DFT results

Formula; Symmetry; Functional; Result
LaPmO2Cl2; P4mm; r2SCAN shifted to the HSE06 gap; "refractive index at long wavelengths 1.97; electronic permittivity 3.87; refractive index at 589 nm 2.00; birefringence at long wavelengths 0.034; birefringence at 589 nm 0.036; Abbe number 45"
trigonal Rb3Bi2PaO9; P-3m1, no. 164; r2SCAN shifted to the HSE06 gap; "refractive index at long wavelengths 2.50; electronic permittivity 6.27; refractive index at 589 nm 2.42; birefringence at long wavelengths 0.308; birefringence at 589 nm 0.212; onset of direct absorption at 1 per μm 0.98 eV"
orthorhombic FeWO3F2; Cmcm, no. 63; r2SCAN+U shifted to the HSE06 gap; "refractive index at long wavelengths 1.95; electronic permittivity 3.81; refractive index at 589 nm 2.01; birefringence at long wavelengths 0.089; birefringence at 589 nm 0.102; onset of direct absorption at 1 per μm 3.37 eV"
tetragonal Ag3BiO3; I41, no. 80; r2SCAN shifted to the HSE06 gap; "refractive index at long wavelengths 2.57; electronic permittivity 6.58; refractive index at 589 nm 2.78; birefringence at long wavelengths 0.001; birefringence at 589 nm 0.003; onset of direct absorption at 1 per μm 2.70 eV"
monoclinic CuGaSeS; Cc, no. 9; r2SCAN shifted to the HSE06 gap; "refractive index at long wavelengths 2.71; electronic permittivity 7.34; refractive index at 589 nm 3.04; birefringence at long wavelengths 0.043; birefringence at 589 nm 0.064; onset of direct absorption at 1 per μm 1.87 eV"
rhombohedral Li3Tl3CdBr8; R-3m, no. 166; r2SCAN+rVV10 shifted to the HSE06 gap; "refractive index at long wavelengths 2.04; electronic permittivity 4.15; refractive index at 589 nm 2.11; birefringence at long wavelengths 0.105; birefringence at 589 nm 0.124; Abbe number 19"
monoclinic MgCrSi2O6; C2/c, no. 15; r2SCAN+U shifted to the HSE06 gap; "refractive index at long wavelengths 1.70; electronic permittivity 2.90; refractive index at 589 nm 1.72; birefringence at long wavelengths 0.026; birefringence at 589 nm 0.027; Abbe number 47"
monoclinic CsKTiSe3; C2/m, no. 12; r2SCAN+rVV10 shifted to the HSE06 gap; "refractive index at long wavelengths 2.15; electronic permittivity 4.62; refractive index at 589 nm 2.40; birefringence at long wavelengths 0.215; birefringence at 589 nm 0.246; onset of direct absorption at 1 per μm 2.18 eV"
Sr2Zn2O2TeS; P3m1; r2SCAN shifted to the HSE06 gap with spin–orbit coupling; "refractive index at long wavelengths 2.22; electronic permittivity 4.95; refractive index at 589 nm 2.33; birefringence at long wavelengths 0.164; birefringence at 589 nm 0.206; onset of direct absorption at 1 per μm 3.15 eV"
monoclinic La2PdInO6; P21/c, no. 14; r2SCAN shifted to the HSE06 gap; "refractive index at long wavelengths 2.38; electronic permittivity 5.66; refractive index at 589 nm 2.86; birefringence at long wavelengths 0.100; birefringence at 589 nm 0.426; onset of direct absorption at 1 per μm 1.99 eV"
tetragonal BaTaO2N; P4mm, no. 99; r2SCAN shifted to the HSE06 gap; "refractive index at long wavelengths 2.27; electronic permittivity 5.17; refractive index at 589 nm 2.35; birefringence at long wavelengths 0.243; birefringence at 589 nm 0.274; Abbe number 23"
monoclinic C12H14N2O4S; Pc, no. 7; r2SCAN+rVV10 shifted to the HSE06 gap; "refractive index at long wavelengths 1.78; electronic permittivity 3.18; refractive index at 589 nm 1.84; birefringence at long wavelengths 0.106; birefringence at 589 nm 0.110; Abbe number 16"
rhombohedral Sm3DyO6; R-3, no. 148; r2SCAN shifted to the HSE06 gap; "refractive index at long wavelengths 1.92; electronic permittivity 3.70; refractive index at 589 nm 1.95; birefringence at long wavelengths 0.002; birefringence at 589 nm 0.003; Abbe number 42"
tetragonal Mg4MnTe5; I-4, no. 82; r2SCAN+rVV10 shifted to the HSE06 gap; "refractive index at long wavelengths 2.27; electronic permittivity 5.15; refractive index at 589 nm 2.40; birefringence at long wavelengths 0.001; birefringence at 589 nm 0.001; Abbe number 13"
Rb4NaPa3Se8; R-3m; r2SCAN+rVV10 shifted to the HSE06 gap; "refractive index at long wavelengths 2.88; electronic permittivity 8.31; refractive index at 589 nm 2.41; birefringence at long wavelengths 0.956; birefringence at 589 nm 0.111; onset of direct absorption at 1 per μm 0.34 eV"
monoclinic Sr3(PO4)2; P21/c, no. 14; r2SCAN shifted to the HSE06 gap; "refractive index at long wavelengths 1.55; electronic permittivity 2.39; refractive index at 589 nm 1.56; birefringence at long wavelengths 0.022; birefringence at 589 nm 0.023; Abbe number 69"
triclinic C16H20CaO12P2; P-1, no. 2; r2SCAN+rVV10 shifted to the HSE06 gap; "refractive index at long wavelengths 1.70; electronic permittivity 2.90; refractive index at 589 nm 1.74; birefringence at long wavelengths 0.286; birefringence at 589 nm 0.328; Abbe number 25"
rhombohedral NiMn(PO4)2; R3, no. 146; r2SCAN+U shifted to the HSE06 gap; "refractive index at long wavelengths 2.01; electronic permittivity 4.05; refractive index at 589 nm 2.19; birefringence at long wavelengths 0.040; birefringence at 589 nm 0.038; onset of direct absorption at 1 per μm 2.30 eV"
monoclinic Na3Ca(CO3)(PO4); P21/m, no. 11; r2SCAN shifted to the HSE06 gap; "refractive index at long wavelengths 1.54; electronic permittivity 2.38; refractive index at 589 nm 1.56; birefringence at long wavelengths 0.069; birefringence at 589 nm 0.073; Abbe number 70"
V2(PO4)3; P-1; r2SCAN+U shifted to the HSE06 gap; "refractive index at long wavelengths 2.09; electronic permittivity 4.38; refractive index at 589 nm 2.56; birefringence at long wavelengths 0.076; birefringence at 589 nm 0.437; onset of direct absorption at 1 per μm 2.08 eV"
tetragonal BaSi2As2; P42mc, no. 105; r2SCAN+rVV10 shifted to the HSE06 gap; "refractive index at long wavelengths 3.28; electronic permittivity 10.8; refractive index at 589 nm 4.05; birefringence at long wavelengths 0.254; birefringence at 589 nm 0.518; onset of direct absorption at 1 per μm 1.84 eV"
C9H12INO3; P21; r2SCAN+rVV10 shifted to the HSE06 gap; "refractive index at long wavelengths 1.76; electronic permittivity 3.09; refractive index at 589 nm 1.80; birefringence at long wavelengths 0.055; birefringence at 589 nm 0.065; Abbe number 26"
triclinic C10H22I2N10NiS2; P-1, no. 2; r2SCAN+rVV10 shifted to the HSE06 gap; "refractive index at long wavelengths 1.75; electronic permittivity 3.06; refractive index at 589 nm 1.78; birefringence at long wavelengths 0.109; birefringence at 589 nm 0.115; Abbe number 36"
8H-BaMnO3; P63/mmc, no. 194; r2SCAN+U shifted to the HSE06 gap; "refractive index at long wavelengths 2.25; electronic permittivity 5.05; refractive index at 589 nm 2.35; birefringence at long wavelengths 0.166; birefringence at 589 nm 0.198; Abbe number 15"